Simulation summary

When CdZnTe2 (space group P3m1) (-1% biaxial strain in the (0001) plane) is calculated with HSE06@PBE, the computed direct gap E$_{g}$,dir is 1.464 eV.